First-principles data

BiSbS₃ (Cm) was studied in LDA (remark: doubtful: it includes the strain energy of another functional's geometry), where its ΔEf equals -0.4 eV atom⁻¹.
Within PBEsol, TiHI (P6₃/mmc) is found to have a ΔEf of -0.2 eV atom⁻¹.
Within PBEsol, Co₉Ag (Amm2) (remark: doubtful: it includes the strain energy of another functional's geometry) is found to have a ΔEf of 0.2 eV atom⁻¹.
Within LDA, Sr₂SnZrO₆ (Fm3̄m) (remark: doubtful: it includes the strain energy of another functional's geometry) is found to have a ΔEf of -3.2 eV atom⁻¹.